Mg2 S4 Se1 Zn3 (space group R3m, rhombohedral); DFT (PBEsol) (remark: doubtful: it includes the strain energy of another functional's geometry); formation energy -0.95 eV/atom
Mo1 Nb1 O8 Ti1 V1 (space group Cm, monoclinic); MACE-MPA-0 (machine-learned potential) (remark: without LO-TO splitting); highest zone-center phonon frequency 834 cm-1
scandium niobate (space group P4̄m2, tetragonal); DFT (PBE); formation energy -2.96 eV/atom
tin monoselenide, two-dimensional crystal; HSE06 hybrid DFT (remark: doubtful: the k-points may have missed a band edge, or a crossing of bands); electron affinity 3.19 eV
ZnAl2P2I2 (space group C2), -1% biaxial strain in the (001) plane; HSE06@PBE; calculated smallest direct gap 2.393 eV
Al2 Ru3 (space group P6̄m2, hexagonal); r²SCAN+rVV10 (remark: doubtful: the average over energy may be far from the value at the Fermi level itself, and can even change the other way); density of states within about 0.2 eV of the Fermi level 1.173 states/eV per atom
Sr2Cu2SiGe (space group Pmm2), -1% biaxial strain in the (001) plane; DFT (PBEsol); volume 22.2 Å³/atom
brookite (titania), uniaxial strain ε = -3% along [001]; GFN1-xTB (tight binding) (remark: doubtful); hole mass (harmonic mean over directions) 2.216 m_e; vs measured: unstrained TiO2 (anatase, I41/amd): hole mass 0.8 m_e (298 K)